Simulation summary

Formula	Space group	System	Method	Result
barium zincate	Cmcm	-	DFT-r2SCAN	hole mass in the heaviest direction 26.24 mₑ; holes' distance to the next band at their edge 0.40 eV; electrons' least distance to the next band, among the states near their edge 1.84 eV; holes' least distance to the next band, among the states near their edge 0.33 eV; distance from the electrons' edge to the other spin's 0.00 eV; distance from the holes' edge to the other spin's 0.00 eV
LuPt2	Imma	-	r2SCAN, from the optical spectrum	plasma energy of the free electrons 4.45 eV
TiTc2Al	Fm-3m	-	PBEsol, fully quasi-harmonic	mean linear thermal expansion at 300 K in the full quasi-harmonic approximation by PBEsol 9.7 10⁻⁶/K
LiSH	Ama2	-	DFT-r2SCAN	calculated least direct gap 3.94 eV
Y2ZrTc	Pnma	-	DFT-r2SCAN	volume 25 Å³ per atom
TlGeCl3	P2_1/m	-	r2SCAN+rVV10	volume 28 Å³ per atom
BaIn2Se	P4/mmm	-	r2SCAN+rVV10	formation energy -1.1 eV per atom
Ba4N7	P-1	-	r2SCAN+rVV10	volume 20 Å³ per atom
LiBaI3	Cmcm	temperature: 300	PET-OMat, anharmonic (SCPH) (on a structure that the potential relaxed and DFT didn't)	lowest static frequency in the superlattice at 300 K by SCPH in a learned potential -42 cm⁻¹; static frequency of the softest mode that doubles the cell at 300 K by SCPH in a learned potential -42 cm⁻¹; static frequency of the lowest optical mode at Γ, if it's polar, at 300 K by SCPH in a learned potential -33 cm⁻¹; anharmonicity σ at 300 K by SCPH in a learned potential 0.52
Na3HSe	Pm-3m	-	r2SCAN+rVV10	volume 18 Å³ per atom
3R-zirconium dichloride	-	-	r2SCAN+rVV10	density-of-states mass of the electrons 2.74 mₑ; electron mass in the lightest direction 0.83 mₑ; electron mass in the heaviest direction 0.93 mₑ; electrons' distance to the next band at their edge 1.05 eV; density-of-states mass of the holes 3.32 mₑ; hole mass in the lightest direction 0.47 mₑ
Ni3In2Se2	R-3m	-	DFT-PBEsol	product of λ and the phonons' mean square energy 93 meV²; logarithmic mean energy of the phonons that couple 13.0 meV